According to r2SCAN+rVV10, YMgInSe3 [Cmcm] has an electrons per atom (filled shells, Y 4d) of 1.8, an electrons per atom (filled shells, In 5s) of 1.9, a band centre from the valence band top (filled shells, In 5s) of -3.04 eV, an electrons per atom (filled shells, In 5p) of 0.9, an electrons per atom (filled shells, Se 4p) of 4.9 and a band centre from the valence band top (filled shells, Se 4p) of -2.32 eV.

At the r²SCAN level, AgRhF4 [No. 15] shows an electrons per atom (filled shells, Ag 4d) of 9.9, a band centre from the valence band top (filled shells, Ag 4d) of -1.34 eV, an electrons per atom (filled shells, Rh 4d) of 7.1, a band centre from the valence band top (filled shells, Rh 4d) of -2.26 eV, an electrons per atom (filled shells, F 2p) of 5.6 and a band centre from the valence band top (filled shells, F 2p) of -4.95 eV.

At the r2SCAN+rVV10 level, Na2MgBr4 [No. 65] shows an electrons per atom (filled shells, Br 4p) of 5.7 and a band centre from the valence band top (filled shells, Br 4p) of -1.13 eV.

At the r²SCAN level, Y2RhGeSi [No. 12] shows an electrons per atom (filled shells, Y 4d) of 2.1, a band centre from the Fermi level (filled shells, Y 4d) of -2.35 eV, an electrons per atom (filled shells, Rh 4d) of 8.4, a band centre from the Fermi level (filled shells, Rh 4d) of -2.99 eV, an electrons per atom (filled shells, Ge 4s) of 1.3 and a band centre from the Fermi level (filled shells, Ge 4s) of -8.71 eV.

According to r²SCAN, CaPt3Si2 [No. 12] has an electrons per atom (filled shells, Pt 5d) of 9.1, a band centre from the Fermi level (filled shells, Pt 5d) of -4.05 eV, an electrons per atom (filled shells, Si 3p) of 3.0 and a band centre from the Fermi level (filled shells, Si 3p) of -4.51 eV.

According to r²SCAN, Ag2TiTeO6 [R3] has an electrons per atom (filled shells, Te 5p) of 1.2, a band centre from the valence band top (filled shells, Te 5p) of -6.28 eV, an electrons per atom (filled shells, O 2p) of 5.0 and a band centre from the valence band top (filled shells, O 2p) of -3.48 eV.

According to r²SCAN, Sc3PtC [Imma] has an electrons per atom (filled shells, Sc 3d) of 1.7, a band centre from the Fermi level (filled shells, Sc 3d) of -2.18 eV, an electrons per atom (filled shells, Pt 5d) of 9.0, a band centre from the Fermi level (filled shells, Pt 5d) of -3.35 eV, an electrons per atom (filled shells, C 2p) of 3.6 and a band centre from the Fermi level (filled shells, C 2p) of -2.30 eV.

According to r²SCAN, CaHgTi2O6 [No. 15] has an electrons per atom (filled shells, Hg 5d) of 9.7, a band centre from the valence band top (filled shells, Hg 5d) of -5.02 eV, an electrons per atom (filled shells, Ti 3d) of 2.0, a band centre from the valence band top (filled shells, Ti 3d) of -2.57 eV, an electrons per atom (filled shells, O 2p) of 5.0 and a band centre from the valence band top (filled shells, O 2p) of -1.84 eV.

At the r²SCAN level, LaY4S5 [Immm] shows an electrons per atom (filled shells, La 5d) of 2.3, an electrons per atom (filled shells, La 4f) of 0.2, a band centre from the Fermi level (filled shells, La 4f) of -2.52 eV, an electrons per atom (filled shells, Y 4d) of 2.1, an electrons per atom (filled shells, S 3p) of 4.6 and a band centre from the Fermi level (filled shells, S 3p) of -5.38 eV.

According to r²SCAN, Ag7BiF12 [No. 148] has an electrons per atom (filled shells, Ag 4d) of 9.7, a band centre from the Fermi level (filled shells, Ag 4d) of -1.81 eV, an electrons per atom (filled shells, Bi 6s) of 1.8, a band centre from the Fermi level (filled shells, Bi 6s) of -8.46 eV, an electrons per atom (filled shells, Bi 6p) of 1.0 and a band centre from the Fermi level (filled shells, Bi 6p) of -5.24 eV.

According to r²SCAN, Sr4Mg3Zn2 [C2/m] has an electrons per atom (filled shells, Zn 3d) of 10 and a band centre from the Fermi level (filled shells, Zn 3d) of -7.24 eV.

According to r2SCAN+U, NaNiHP2O7 [No. 2] has an electrons per atom (filled shells, O 2p) of 5.1 and a band centre from the valence band top (filled shells, O 2p) of -3.08 eV.

At the r2SCAN+rVV10 level, La3InSb [No. 69] shows an electrons per atom (filled shells, In 5p) of 2.2, a band centre from the Fermi level (filled shells, In 5p) of -1.45 eV, an electrons per atom (filled shells, Sb 5s) of 1.4, a band centre from the Fermi level (filled shells, Sb 5s) of -9.45 eV, an electrons per atom (filled shells, Sb 5p) of 3.5 and a band centre from the Fermi level (filled shells, Sb 5p) of -2.75 eV.

At the r2SCAN+rVV10 level, Ag2PoBr8 [No. 12] shows an electrons per atom (filled shells, Ag 4d) of 9.9, a band centre from the valence band top (filled shells, Ag 4d) of -2.47 eV, an electrons per atom (filled shells, Po 6p) of 2.7, an electrons per atom (filled shells, Br 4p) of 5.3 and a band centre from the valence band top (filled shells, Br 4p) of -1.95 eV.

According to r2SCAN+rVV10, Bi2Te2S [No. 11] has an electrons per atom (filled shells, Bi 6s) of 2.0, a band centre from the valence band top (filled shells, Bi 6s) of -10.65 eV, an electrons per atom (filled shells, Bi 6p) of 2.5, an electrons per atom (filled shells, Te 5s) of 1.9, a band centre from the valence band top (filled shells, Te 5s) of -10.50 eV and an electrons per atom (filled shells, Te 5p) of 4.4.

According to r²SCAN, KAgC2 [No. 123] has an electrons per atom (filled shells, K 3p) of 6.0, a band centre from the valence band top (filled shells, K 3p) of -12.35 eV, an electrons per atom (filled shells, Ag 4d) of 9.7, a band centre from the valence band top (filled shells, Ag 4d) of -2.77 eV, an electrons per atom (filled shells, C 2p) of 3.3 and a band centre from the valence band top (filled shells, C 2p) of -2.13 eV.